Computed values

HISS run on Si vacancy near the interface between SiO2 and relaxed Si0.25Ge0.75(001), in the Si0.25Ge0.75, 8.0 Å away from interface 1, site bonded to 3 germanium and 1 silicon atoms (remark: one site in one model; shallow levels aren't counted; includes a wider rearrangement of the stack; the carrier is trapped on other atoms nearby) finished: equilibrium charge state with E_F = E_VBM of Si0.25Ge0.75 = 1 e, stable defect charge state at E_F = E_C of Si0.25Ge0.75 = -3 e